Simulation summary

When the reaction SiHI2* → SiI2* + H* on Co/Si-terminated CoSi(100) is calculated with harmonic transition-state theory on rev-vdW-DF2 (remark: this method missed its lab check on barriers), the log10 k_fwd (s⁻¹) at 200 °C is 13.0, the log10 k_fwd (s⁻¹) at 300 °C is 13.0, the log10 k_fwd (s⁻¹) at 400 °C is 13.1 and the log10 kb (s⁻¹ per site, unit coverages) at 300 °C is 12.6.

We ran RPBE//rev-vdW-DF2 on Ru(10-11) with adsorbed Ru(CH2CHCHCH2) (remark: the same calculation in rev-vdW-DF2 missed its lab check) and found that its reaction energy of formation from solid ruthenium, gaseous CH4 and gaseous H2 is 4.41 eV.

When the reaction Si-C + NH3 → Si-NH2 + H-C of one molecule with one Si-C bond in amorphous SiOCN with 11% H (modelled as Si40O40N18C10H14) (at one 1.98 Å bond picked for a low transition state and for a low product, with the attacked Si bonded to 2 O, 1 N and 1 C, and the leaving C to 2 H and 2 Si at angles of 97°, 109° and 140° to the bond) is calculated with r²SCAN+rVV10 (remark: this method missed its lab check on reaction energies; the glass is a bond-switching model), the overall reaction energy from the free gas molecule and guest-free glass to the product (negative if downhill) is -2.58 eV.

When a single Ir adatom on Ir(111) with 25% of the surface-layer atoms replaced by Cr is calculated with DFT (PBEsol) (remark: not checked against measurements; the added element's arrangement is assumed), the lowest-barrier direction's hop activation energy is 0.816 eV.

We ran r²SCAN+rVV10 on the Re-on-Mo substitutional defect in unsupported monolayer 2H-MoS2 subjected to 2% equibiaxial compression and found that its q at EF = E_VBM + Eg/2 is 1 e.

When the gas-phase reaction Cd(OEt)2 → Cd(OEt) + OEt is calculated with a collision-limit estimate on ωB97M-V//PBE0-D3(BJ) (remark: not checked against measurements), the upper-bound log10 k(p→∞) at 200 °C, with k in s⁻¹ is -10.9, the upper-bound log10 k(p→∞) at 300 °C, with k in s⁻¹ is -5.4 and the upper-bound log10 k(p→∞) at 400 °C, with k in s⁻¹ is -1.6.

When alpha-quartz SiO2 is calculated with optB88-vdW//rev-vdW-DF2 (remark: not checked against measurements), the formation energy is -3.0 eV/atom. In the lab, SiO2 (P3221) shows a formation enthalpy of -910.94 kJ/mol (alpha, 298 K).

When the loss of one I atom from adsorbed Al(CH3)3I to the Cu(111) surface, leaving Al(CH3)3* and I* is calculated with rev-vdW-DF2 (remark: this method missed its lab check; an adsorbate has partly split; only an estimate, as no saddle converged), the transition-state energy relative to the adsorbed reactant is 0.08 eV.

When non-polar orthorhombic (Pbcn) Hf0.5Zr0.5O2 with Gd on 3.12% of the cation sites and Ta on 3.12% of the cation sites (stress-free, one quasi-random Hf15Zr15GdTaO64 cell) is calculated with HSE06 on r²SCAN+rVV10 geometries (remark: not checked against measurements; 4f levels left out), the offset of the highest occupied level from that of the polar Pca2_1 phase, aligned at the anions is -0.35 eV and the lowest unoccupied level relative to that of the polar Pca21 phase, aligned at the anions is 0.20 eV.

When Mo(110) with adsorbed CHC(C)O is calculated with rev-vdW-DF2, the shortest adsorbate-to-substrate C–Mo bond distance is 2.06 Å, the shortest adsorbate-to-substrate O–Mo bond distance is 2.16 Å, the maximum C-C bond length within the adsorbate is 1.49 Å, the carbon–hydrogen bond length in the adsorbate is 1.10 Å and the carbon–oxygen bond length in the adsorbate is 1.40 Å.

We ran PBE0-D3(BJ)//ωB97X-D3(BJ) on gaseous RhCl(CO) (name: carbonylchlororhodium) (remark: the singlet is spin-contaminated, so the true gap may differ much; a ground state's spin is unsure) and found that its singlet–triplet splitting ΔEST (singlet minus triplet, no ZPE) is 0.17 eV.

When a free-standing (001) film of 6 cation layers cut from antipolar orthorhombic (Pbca) HfO2 (indexed on a 10.0 × 5.2 × 5.0 Å cell, at +3% biaxial strain, bare) is calculated with one-shot HSE06 on r²SCAN+rVV10 orbitals and geometries (remark: not checked against measurements), the E_surf (mean of both faces, relative to the equally strained crystal) is 1.6 J m⁻², the total energy referenced to the zero-strain bulk monoclinic phase (space group P21/c) is 604.9 meV per cation and the energy of the corresponding bulk at the same strain with respect to unstrained monoclinic (P21/c) bulk is 146.5 meV per cation.

When one Rh atom on free-standing pristine monolayer 1T-HfS2 (at the transition state for passing through) is calculated with r²SCAN+rVV10, the sheet deformation energy is 2.61 eV.

When a Zn atom (bonded to 4 O; 3.66 Å from the defect) at interstitial H (charge -1; as a hydroxyl; nearest metals Ga at 2.5 Å, Zn at 2.7 Å, In at 2.8 Å, In at 3.1 Å and In at 3.1 Å) in low-density non-crystalline InGaZnO4 (mass density 4.75 g/cm³) is calculated with HSE06 on r²SCAN geometries (remark: such values missed their lab check; a learned potential made the glass; metals trap two of the electrons, and in HSE06 such forms are almost never as stable as charge +1; includes a lasting rearrangement of the glass; the sign means little, as η is near 1), the nuclear quadrupole coupling constant C_Q of ⁶⁷Zn is -26.6 MHz.

We ran r²SCAN ΔSCF on r²SCAN+rVV10 geometries on a Si atom (in ClH2Si; bonded to 2 H and Cl, and to Si of the surface) of reacted SiH2Cl2 (split into ClH2Si (on Si) and Cl (on Si)) on bare Si(100) in the p(2×2) buckled-dimer reconstruction (coverage 0.85 per nm²) (remark: not checked against measurements; other products may be lower) and found that its Si 2p3/2 BE shift relative to gas-phase SiH2Cl2 (Si bonded to 2 H and 2 Cl) is -2.82 eV, its initial-state term of the Si 2p3/2 BE shift against Si with bonds to 2 H and 2 Cl in SiH2Cl2 vapour is -0.57 eV and its final-state (relaxation) contribution to the Si 2p3/2 binding-energy shift vs Si bound to 2 H and 2 Cl in gaseous SiH2Cl2 is -2.25 eV.

We ran LC-ωPBE on Si dangling bond back-bonded to two Si and one O near the HfSiO4/Si(001) interface (0.6 Å into the Si from interface 2, the lower (001) face of Si against HfSiO4, total charge 0, reaction: Si• + HF → Si-F + H) (remark: one path at one site in one model; the released atom ends up bonded, not free; an end point may not be fully relaxed; more than one step, with one saddle converged; the path dips below its start; not checked against measurements) and found that its ΔE‡ (forward) is 1.59 eV.